Calculated properties

BaSrC$_{3}$ [C2/m]
functional: r²SCAN
calculated density: 4.58 g/cm3
formation energy with respect to competing phases: 10 meV atom⁻¹
cohesive energy per atom: 5.48 eV per atom

NiIrGa$_{2}$ [P2$_{1}$]
functional: r2SCAN+rVV10
calculated density: 12.17 g/cm3
cohesive energy per atom: 5.06 eV per atom
N(E$_{F}$): 0.585 per eV per atom

Sr$_{7}$Ru$_{12}$O$_{36}$(O$_{2}$)$_{2}$ [P1]
functional: r²SCAN
calculated density: 4.95 g/cm3
formation energy with respect to competing phases: 24 meV atom⁻¹
cohesive energy per atom: 5.04 eV per atom

KNiO [Fmmm]
functional: r²SCAN
calculated density: 3.28 g/cm3
formation energy with respect to competing phases: 96 meV atom⁻¹
cohesive energy per atom: 3.80 eV per atom

MgPtTe [F-43m]
functional: r2SCAN+rVV10
calculated density: 9.08 g/cm3
formation energy with respect to competing phases: 77 meV atom⁻¹
cohesive energy per atom: 4.19 eV per atom
N(E$_{F}$): 0.13 per eV per atom

LiTa$_{4}$Se$_{8}$ [P6$_{3}$/mmc]
functional: r2SCAN+rVV10
calculated density: 8.21 g/cm3
cohesive energy per atom: 5.39 eV per atom
N(E$_{F}$): 0.328 per eV per atom

NbRh [P4/mmm]
functional: r²SCAN
calculated density: 10.40 g/cm3
formation energy with respect to competing phases: 0 meV atom⁻¹
cohesive energy per atom: 6.39 eV per atom
N(E$_{F}$): 0.79 per eV per atom

BaAgAsS3 [P213]
functional: r²SCAN
calculated density: 3.66 g/cm3
formation energy with respect to competing phases: 21 meV atom⁻¹
cohesive energy per atom: 3.75 eV per atom